| Crystal | Symmetry | Case | Method | Remark | Result | lab value |
|---|---|---|---|---|---|---|
| tetragonal ZnTi2Sb3 | No. 115 | - | r²SCAN | - | product of resistivity and electron mean free path along the c direction 38.93 10⁻¹⁶ Ω m² | - |
| monoclinic AlIn4As2Sb3 | No. 8 | - | r²SCAN | - | mean nearest-neighbour (NN) distance of indium for a coordination number of 4 2.756 Å | - |
| RaPbWO6 | P312 | - | LDA | - | computed lowest direct bandgap 1.313 eV | - |
| monoclinic ScLuSi2O7 | No. 5 | - | BEEF-vdW | - | atomic volume 12.4 Å^3/atom | - |
| rhombohedral CuAgF6 | No. 148 | +2.4% biaxial strain in the (11-20) plane, other dimensions held | HISS | without LO-TO splitting | highest optical phonon frequency at Γ 603 cm-1 | - |
| tetragonal Li2NaKSe2 | No. 99 | - | WC | doubtful | direction-averaged hole mass mh (harmonic mean) 0.682 m₀ | - |
| orthorhombic SnTiO4 | No. 65 | - | HSE06 | - | computed lowest direct bandgap 3.468 eV | - |
| TaNiCuSi2 | I-4m2 | - | HSE06 | - | computed energy gap 0.00 eV | - |
| tetragonal Lu2SiO5 | No. 141 | - | HSE06+BSE | doubtful | binding energy of the lowest Q = 0 exciton 0.894 eV; lowest dipole-allowed exciton energy 4.102 eV; index of refraction at 589 nm (excitons included) 1.827 | Lu2SiO5 (C2/c): refractive index = 1.82 (mean index) |
| Be2Zn | Fd-3m | - | LDA | - | atomic volume 9.3 Å^3/atom | - |
| tetragonal Ga2RuCa | No. 123 | - | r²SCAN | - | DOS near EF (about ±0.2 eV) 0.314 states/eV per atom; mean Fermi velocity ⟨vF⟩ 5.380 10⁵ m/s; direction-averaged Drude plasma frequency 4.045 eV; ħω_p,ab 3.941 eV; ωp ∥ c 4.244 eV; orientation-averaged ρλ product 18.46 10⁻¹⁶ Ω m² | - |
| cubic Ag3HfS4 | No. 215 | - | PET-OMat-S (machine-learned potential) | - | longitudinal acoustic velocity (polycrystalline average) 3.184 km/s; transverse wave speed cT in a polycrystalline solid 1.983 km/s; Debye temperature from elastic wave velocities 212.1 K | - |
| hexagonal Nb2HfN3 | No. 187 | - | GGA-PBEsol | - | heat of formation -1.47 eV atom⁻¹ | - |
| trigonal Cd4Mg2S3Se3 | No. 156 | at 3 GPa | HSE06 | - | computed energy gap 2.18 eV | - |
| rhombohedral Ga5N4P | No. 160 | - | PET-MAD-S 1.6 (machine-learned potential) | - | wavenumber of the lowest-lying optical phonon at the Brillouin zone centre (negative if imaginary) 68.87 cm-1 | - |
| tetragonal CdP2 | No. 98 | - | GGA-PBEsol | - | heat of formation -0.11 eV atom⁻¹ | - |